* orthorhombic RhPtGe₂ (Pmn2₁), (100) facet, thickness t = 9.1 Å: mBEEF (remark: doubtful: it includes the strain energy of another functional's geometry) surface energy per unit area 1.60 J/m²